DFT results

When the band of the O-H stretch of weakly hydrogen-bonded OH bonded to Si (the higher in wavenumber of 2 such; 2 modes per cell) at the reacting site before the step O-SiMe3* + BCl3 → O-BCl2* + SiMe3Cl (earlier: SiMe3(NMe2) binds at O-H and loses NMe2 as HNMe2) on α-cristobalite SiO2(101) slab bearing 4.9 single silanols (≡Si-OH) per square nanometer of surface (1.6 nm² cell) is calculated with r²SCAN+rVV10 (remark: not checked against measurements), the IR intensity per cell with the field normal to the surface is 1.6 km/mol.
We ran rev-vdW-DF2 on the band of the skeletal bend at C bonded to two C and O (mixed with the rock of CH3 bonded to C; the 3rd highest in wavenumber of 4 such; 2 modes per cell) at the reacting site after the step Si-H* + Ir(acac)3 → Si-Ir(acac)2* + Hacac on Si(100)-(2×1):H with one H bonded to each Si of every dimer (1.2 nm² cell) (remark: not checked against measurements; the product may have lower forms) and found that its IR intensity per cell with the field normal to the surface is 0.4 km/mol.